Calculated properties

| formula | space group | system | experiment | theory | calculated electronic band gap [eV] |
|---|---|---|---|---|---|
| Sr2LuSbO6 | C2/m, monoclinic | - | - | GGA-PBEsol | 3.44 |
| Si2GeC3 | Cm, monoclinic | - | - | HSE | 2.43 |
| CdSnAs2 | Cm, monoclinic | - | CdSnAs2 (chalcopyrite, I-42d): band gap = 0.26 eV (0 K) | HSE | 0.00 |
| ordered Fr2MgTe0.5Se1.5 | Cm, monoclinic | - | - | HSE | 2.64 |
| Na2LiFeH6 | Fm-3m | - | - | PBEsol+DMFT | 0.96 |
| Lu2HfN2S2 | I4/mmm, tetragonal | - | - | HSE | 1.77 |
| VRu3 | Pm-3m, cubic | - | - | OFR2 | 0.00 |
| ordered Nb1.5Ta1.5HfC4 | P2/m, monoclinic | - | - | HSE | 0.00 |
| CaV2O6 | P-31m | - | - | r²SCAN | 2.04 |
| MgRu4Ga3 | R-3m, rhombohedral | - | - | OFR2 | 0.00 |
| Cr2Ta2C3 | C2/m | - | - | HSE | 0.00 |
| BaHOI | P63mc | - | - | DD-PBE0 | 5.94 |
| Sr3PtIn3Sn2 | P-62m | - | - | HSE | 0.00 |
| BaGe2 | P6/mmm, hexagonal | - | BaGe2 (orthorhombic, Pnma): band gap = 1.0 eV | HSE | 0.00 |
| MgGeP2 | I-42d, tetragonal | +1% equibiaxial strain in (001) | unstrained MgGeP2 (sphalerite, F-43m): band gap = 2.0 eV | r²SCAN | 1.64 |
| C20H10N2 | P-1, triclinic | external pressure of 6 GPa | - | r2SCAN+D3(BJ) | 0.64 |